{"formula": "ordered Sn0.875Ge0.125O", "sg": "P4mm", "case": "Al_Sn (site 3 of 5), 1 of 14 replaced", "xc": "revTPSS", "calculated maximum bandgap in the neighbourhood of the Fermi energy [eV]": 0.402, "calculated HOMO-LUMO gap [eV]": 0.000}